Computed values

When a zirconium-on-aluminum substitution (Zr_Al) in corundum (alumina) (charge 0, spin 1/2, about C1 symmetry, nucleus: Al with 6 O at 1.84 to 1.97 Å, 3.57 Å from the atom with the most spin) is calculated with HSE (remark: the isotropic part lacks core polarization), the principal ²⁷Al hyperfine value (smallest in size) is 4.05 MHz, the principal ²⁷Al hyperfine value (middle in size) is 4.14 MHz and the principal ²⁷Al hyperfine value (largest in size) is 5.82 MHz.